In2S2Te (I41md) by PBEsol -> V/N 31.1 A^3/atom
KSeO₂F (potassium fluoroselenite) (P2₁/m), +1.6% uniaxial strain along [100] by OFR2 -> theoretical band gap 3.22 eV